Simulation summary

formula	space group	theory	D_calc [g/cm3]	energy relative to competing phases [meV atom⁻¹]	E_coh [eV/atom]
Li2La8Si6O24(O2)	P-6	r²SCAN	4.75	49	6.56